DFT results

* gaseous MgH, name: magnesium monohydride: ωB97X-D3(BJ) interatomic distance d(Mg-H) 1.734 angstrom
* adsorbed SiF4 on hydroxylated alpha-Al2O3(0001), 15.3 bridging OH/nm², intact molecule, surface coverage 0.73 nm^-2: r2SCAN+rVV10 (remark: a bond of the surface opens) adsorbate charge state from Bader charge analysis (net charge, electron gain negative) -0.06 e, vacuum level shift ΔE_vac due to adsorption 1.09 eV
* TiN in Fm-3m, No. 225, diffusion of interstitial Pd: r2SCAN (remark: not checked against measurements) migration energy for three-dimensional diffusion 0.57 eV, highest saddle-point energy along the Pd diffusion path relative to bulk Pd 10.76 eV
* 2L MoSe2 (3R, AbA/BcB), biaxially strained by +4%, stacking written from the bottom layer up, anion sites capitalized: rev-vdW-DF2 (remark: not checked against measurements) computed bandgap 0.54 eV
* amorphous In-Ga-Zn-O (In:Ga:Zn = 2:1:1), In atom (with a share of the trapped electrons; neighbours O at 2.14, 2.19, 2.22, 2.29 and 2.53 Å; nearest metal Zn at 2.85 Å; 1.84 Å from the defect) at an O vacancy (charge 0; the missing O was bonded to 3 In and 1 Zn; nearest metals In at 1.8 Å, In at 2.0 Å, Zn at 2.1 Å, In at 2.6 Å and Ga at 3.3 Å): HSE06 ΔSCF on r2SCAN geometries (remark: not checked against measurements; a learned potential made the glass) In 3d chemical shift in binding energy, referenced to the average of all In sites in the defect-free film -0.65 eV
* Pt2Al3 in P-3m1, No. 164, off-center C_Al, 1a sublattice of Al: LAK + defect scattering theory (remark: not checked against measurements) direction-averaged residual resistivity per atomic percent in the dilute limit 14.1 μΩ cm per at.%
* the aqueous cleavage of the Si-O bond of Si(OH)2-O in the ring Si(OH)2O(SiH2O)2 (a cluster model of strained SiO2) by acid hydrolysis with H3O⁺, 3 further explicit waters, etchant at 1 mol/L, associative path: ωB97M-V/SMD//B3LYP-D4 (remark: this method missed its lab check; probably too high, as the hydronium must stay beside the bond) in vacuo electronic energy contribution to the free energy of activation at 25 °C -20.7 kJ mol⁻¹, solvation part of ΔG_act (continuum model, T = 25 °C) 43.4 kJ mol⁻¹, zero-point energy contribution to the Gibbs free energy of activation at 25 °C 12.9 kJ mol⁻¹, ΔH_therm contribution to ΔG‡(25 °C) -3.3 kJ mol⁻¹, -TΔS term in the Gibbs free energy barrier at 25 °C 61.5 kJ mol⁻¹
* gas-phase dissociative ionization e⁻ + ZnEt(OSiMe3) → ZnEt + OSiMe3⁺ (rearranged) + 2 e⁻: B2GP-PLYP-D3(BJ)//ωB97X-D3(BJ) (remark: not checked against measurements) 0 K thermochemical limit for the reaction 10.53 eV